DFT results

crystal  symmetry  case  functional  remark  solution energy (against bulk Al) [eV]
TaN  P-62m  interstitial Al  r2SCAN  not checked against measurements; may not be converged with the cell's size  8.16